First-principles data

With PBEsol, we obtain for BaAl2C2 (space group P-3m1) a bulk modulus B of 112 GPa.